Simulation summary

Formula  Space group  System  Method  Remark  Result
trigonal Sr$_2$TeCl$_2$  P-3m1, trigonal  -  HSE06+D3(BJ)  -  volume per atom 30.6 Å^3/atom
PbLaAuSeTe2  Cmcm  -  HSE06 hybrid DFT  without LO-TO splitting  ω$_{max}$(Γ) 153 cm⁻¹
orthorhombic BaSrZnAs$_2$  Cmc2$_1$, orthorhombic  -  HSE12s+SOC  -  theoretical lowest direct bandgap 1.069 eV; directionally averaged hole effective mass (harmonic mean) 0.275 mₑ
Cs2Sn2Cl5I  Amm2  +2% biaxial strain in the (001) plane, other dimensions held  r2SCAN meta-GGA  -  theoretical lowest direct bandgap 1.662 eV
OsO4  I-42m  at 6 GPa  optB88-vdW  without LO-TO splitting  ω$_{max}$(Γ) 987 cm⁻¹
tetragonal Ti$_4$IrCu$_3$  P4mm, tetragonal  -  vdW-DF-cx  doubtful: it includes the strain energy of another functional's geometry  E$_f$ -0.27 eV/atom
Sr₂OBrI  C2/m  -  SevenNet-l3i5 (machine-learned potential)  without LO-TO splitting  ω$_{max}$(Γ) 445 cm⁻¹
hexagonal LaRh$_2$Zn$_3$  P6/mmm, hexagonal  -  DFT (PBEsol)  -  lowest zone-center optical phonon frequency (negative if imaginary) 85.61 cm⁻¹; phonon-limited in-plane resistivity ρ$_{ab}$ at room temperature 26.14 uOhm cm; phonon resistivity ρ$_{ph}$ parallel to c at room temperature 14.81 uOhm cm; λ 0.346; mean free path of electrons at room temperature 6.871 nm